Computed values

ωB97M-V//ωB97X-D3(BJ) gives the gas-phase dissociation nPrCHO⁺ → CH3CH2CH2CO + H⁺ (parent molecule: butanal) (remark: not checked against measurements) a dissociation energy at 0 K of 7.50 eV.

ωB97M-V//ωB97X-D3(BJ) gives the gas-phase dissociation VF4 → VF3 + F (remark: not checked against measurements; a structure keeps a stray imaginary mode) a bond dissociation energy at 0 K of 4.52 eV.

transition-state theory on rev-vdW-DF2//r2SCAN+rVV10 predicts that the reaction O-[C6H15Si]* + MoCl5 → O-MoCl4* + [C6H15Si]Cl at a full inhibitor layer of butyl(dimethylamino)dimethylsilane (bound by SiMe2(nBu)(NMe2) + H* → SiC6H15* + C2H7N; 2.7 per nm²) on a-Al2O3 with an OH site density of 7.2 sites/nm² (1.11 nm² supercell, gas pressure 10 Pa) (remark: not checked against measurements; an unconfirmed saddle; one patch of a glass that a learned potential made; the slab has a lower form; with estimated vibrations) has a Arrhenius activation energy of the reaction from the adsorbed state (400 °C) of 1.80 eV, a log10 of the rate constant of the reaction from the adsorbed state in s⁻¹ (400 °C) of -3.2, a log10 of the reverse rate constant in s⁻¹ (400 °C) of 4.0 and a log10 of the reaction probability per collision (400 °C) of -16.5.

PBEsol on r2SCAN+rVV10 geometries gives a wurtzite AlN(0001) capacitor with short-circuited Mo(110) electrodes (thickness 10 cation planes, bcc-Mo strained in plane to the ferroelectric, atomically sharp interfaces, monodomain) (remark: the same calculation in HSE06 missed its lab check) an electron barrier (interface that the polarization points away from) of 1.85 eV, an electron barrier (interface that the polarization points toward) of 2.45 eV, a hole barrier (interface that the polarization points away from) of 2.38 eV and a hole barrier (interface that the polarization points toward) of 1.78 eV.

r2SCAN+rVV10 predicts that a MoS2 nanosheet one layer thick, carrying 5.7 H adatoms per square nanometre (1.40 nm^2 surface supercell) (remark: from a provisional projection; this coverage is unstable against its neighbours, or a lower structure was missed) has a mean ICOHP of the intact back bonds to Mo before the modification (surface S bonded to 1 H of the added atoms) of -3.46 eV and a mean ICOHP of the intact back bonds to Mo after the modification (surface S bonded to 1 H of the added atoms) of -2.25 eV.

r2SCAN+rVV10 gives the reaction O-H* + SiHCl3 → O-SiCl3* + H2 (first ligand exchange) on α-cristobalite SiO2(101) slab with 4.9 single Si–OH groups per square nanometer of surface (slab area 1.63 nm² per cell) (remark: this method missed its lab check on barriers) an activation barrier (from the adsorbed state) of 1.45 eV, a transition-state energy (relative to the separated reactants) of 1.02 eV, a reverse barrier (from the adsorbed products) of 2.34 eV and an overall barrier (largest rise from any state to a later one, desorption included) of 1.45 eV.

CCSD(T)//ωB97X-D3(BJ) predicts that gaseous Ge(OH) (name: hydroxogermanium) (remark: not checked against measurements) has a vertical ionization energy of 7.13 eV, an adiabatic ionization energy of 6.87 eV, a vertical electron affinity of 0.50 eV, an adiabatic electron affinity of 0.61 eV and an anion vertical detachment energy of 0.72 eV.

r²SCAN gives a Zn atom (bonded to 5 O; to 4 O without the defect; 3.23 Å from the defect) at an O vacancy (charge +2; the missing O was bonded to 3 In; nearest metals In at 2.1 Å, In at 2.3 Å, In at 2.9 Å, Zn at 2.9 Å and Zn at 3.1 Å) in non-crystalline In-Zn oxide of metal composition In:Zn = 1:5 (remark: such values missed their lab check; a learned potential made the glass; includes a lasting rearrangement of the glass) a quadrupole coupling C_Q of ⁶⁷Zn of 10.6 MHz and a field-gradient asymmetry η of 0.53.

HSE06 gives an oxygen-site vacancy (VO) in rutile TiO2 (charge 0, spin 1, about C1 symmetry, nucleus: O with 3 Ti at 1.88 to 1.98 Å, 5.8 Å from the atom with the most spin) (remark: the sign means little, as η is near 1) a quadrupole coupling eQVzz/h of ¹⁷O of 1.22 MHz and a field-gradient asymmetry η of 0.97.

a mean-field microkinetic model on optB88-vdW//rev-vdW-DF2 (worse than guessing on published processes) gives thermal ALD of NiSi2 on Si-terminated NiSi2(111) from NiCp2, then Si2Cl6, then H2 (doses: 10 Pa for 2 s then 100 Pa for 10 s then 100 Pa for 10 s, with 5 s purges) (remark: this model missed its lab check; growth from the precursor alone may be false; the model has no sink for the precursor's carbon, so any that stays limits growth; saturation is unsure, as dense layers rebuild the surface; self-limited growth, off the film's composition, with solid C favoured) a net Ni growth per cycle (400 °C) of 1.1 atoms/nm² and a net Si growth per cycle (400 °C) of 0.44 atoms/nm².

r²SCAN predicts that SiC (space group F-43m, no. 216) ((111)[11-2] shear loading, all other σ_ij = 0) has a volume change (at 21% shear strain) of -1.1 %, a volume change (at 24.5% shear strain) of -1.6 %, a volume change (at 28% shear strain) of -2.1 %, a volume change (at 31.5% shear strain) of -2.7 %, a volume change (at 35% shear strain) of -3.3 % and a volume change (at 38.5% shear strain) of -4.0 %.

r²SCAN predicts that a Zn atom (neighbours O at 1.89, 1.90, 2.12 and 2.19 Å; nearest metal Ga at 2.87 Å; 3.87 Å from the defect) at an O vacancy (charge +1; the missing O was bonded to 2 Ga and 1 Zn; nearest metals Ga at 1.9 Å, Ga at 1.9 Å, Zn at 2.8 Å, Ga at 3.2 Å and Ga at 3.3 Å) in amorphous multicomponent oxide with In, Ga and Zn cations in a mole ratio of 1:3:2 (remark: not checked against measurements; a learned potential made the glass; the isotropic part lacks core polarization; this form is never the stable one in HSE06) has an isotropic ⁶⁷Zn hyperfine coupling of -5.1 MHz, a principal ⁶⁷Zn hyperfine value (smallest in size) of -4.9 MHz, a principal ⁶⁷Zn hyperfine value (middle in size) of -5.1 MHz and a principal ⁶⁷Zn hyperfine value (largest in size) of -5.4 MHz.

ωB97M-V//ωB97X-D3(BJ) predicts that the NH2⁻ + Ir DEA channel of gaseous Ir(NH2) (remark: not checked against measurements) has a thermochemical threshold energy at 0 K of 2.44 eV.

r2SCAN+rVV10 predicts that TiCl4 adsorbed on diamond(100)-(2×1) with one H on each dimer atom (adsorbed without dissociation, 0.99/nm²) (remark: the gap nearly closes, so it's sensitive to the cell and method) has a deformation energy of the surface of 0.00 eV, a deformation energy of the adsorbate of 0.00 eV, an interaction energy of the deformed adsorbate and surface of -0.38 eV, a nonlocal dispersion term of the adsorption energy of -0.31 eV, a zero-point energy change on adsorption of 0.01 eV and a highest harmonic wavenumber of the adsorbate of 504 cm-1.

CCSD(T)//ωB97X-D3(BJ) gives the gas-phase dissociative electron attachment e⁻ + IrO → Ir + O⁻ (remark: not checked against measurements; some of this molecule's thresholds have a large triples correction; includes a large, rough spin-orbit shift; a ground state's spin is unsure) a thermochemical threshold energy at 0 K of 3.24 eV.

r²SCAN gives an O atom (bonded to 1 In, 1 Ga and 1 Zn; 2.82 Å from the defect) at an O vacancy (charge 0; the missing O was bonded to 2 In and 1 Ga; nearest metals In at 1.4 Å, Ga at 1.7 Å, In at 2.2 Å, Ga at 3.7 Å and Ga at 3.7 Å) in amorphous InGaZnO4 (remark: such values missed their lab check; a learned potential made the glass) a quadrupole coupling C_Q of ¹⁷O of 5.25 MHz and a field-gradient asymmetry η of 0.24.

PBE0-D3(BJ) gives the gas-phase reaction La(SiMe3)Cl2 → LaCl2 + SiMe3 a La-Si distance to the leaving ligand in the reactant of 2.868 Å, a total Wiberg-Mayer bond order to the leaving ligand of 0.82, a relaxed force constant of the bond that breaks of 108 N/m, a Bader charge on the leaving ligand in the reactant of -0.50 e and an electronic dissociation energy to unrelaxed fragments of 250 kJ/mol.

r2SCAN+rVV10 gives a surface Ru atom (bonded to 6 Al and 4 Ru, and to O and C of the adsorbate; 0.1 Å above the adsorbate-free surface's top heavy atom) beside reacted Co(CO)3(NO) (split into C2CoNO3 (on Al and Ru) and CO (on Ru)) on bare RuAl(110) (coverage 1.00 per nm²) (remark: other products may be lower) a shortest bond length Ru-Al of 2.55 Å, a longest bond length Ru-Al of 2.64 Å, a shortest bond length Ru-Ru of 2.90 Å, a longest bond length Ru-Ru of 3.05 Å, a bond length Ru-O (to the adsorbate) of 2.30 Å and a bond length Ru-C (to the adsorbate) of 2.44 Å.

TASK on r2SCAN geometries gives the (111) coherent twin boundary in AlAs (space group F-43m, no. 216) (rotational twin, periodic images 36 Å apart) (remark: not checked against measurements; a shift away from the gap comes only from the repetition) a calculated band gap narrowing of -0.042 eV, a valence band edge relative to the perfect crystal's of 0.010 eV and a conduction band edge relative to the perfect crystal's of 0.053 eV.

HSE06 gives Ga-doped monoclinic Hf0.75Zr0.25O2 (P21/c) with Ga on 6.25% of cation sites and charge-compensating vacancies on 1.56% of O sites (relaxed lattice parameters and positions (zero stress), one Hf23Zr7Ga2O63 SQS, no configurational averaging) (remark: not checked against measurements) a mean optical permittivity of 4.27.

rev-vdW-DF2 gives the reaction of adsorbed cyclo[C(CHCH3)CHCHCHCHCH] with adsorbed O to adsorbed cyclo[C(CHCH2)CHCHCHCHCH] and OH on Mo(321) (remark: this method missed its lab check) an activation barrier from the separately adsorbed reactants of 1.26 eV.

B2GP-PLYP-D3(BJ)//ωB97X-D3(BJ) predicts that the gas-phase ion-pair formation e⁻ + MoOCl(NMe2) → MoCl(NMe2)⁺ + O⁻ + e⁻ (remark: not checked against measurements; a ground state's spin is unsure) has a thermochemical threshold energy at 0 K of 12.24 eV.

PBEsol gives a CuInP2S6-type monolayer of CuInP2Se6 (relaxed from a polar start, dipole pointing up) (remark: the same calculation in r2SCAN+rVV10 missed its lab check) a height of the mobile cation above the layer's middle of 1.298 Å.

r2SCAN+rVV10 gives the band of the bend of GeH bonded to three Ge (8 modes per cell) at the reacting site before the step Ge-H* + Hf(NMe2)4 → Ge-Hf(NMe2)3* + HNMe2 on H/Ge(100)-(2×1) at 1 ML coverage (one H on each dimerized Ge) (supercell cross-section 1.3 nm²) (remark: not checked against measurements; this method's intensities are noisy on Si and Ge, and weak ones by twofold or more) an infrared intensity (per cell, field normal to the surface) of 1.7 km/mol.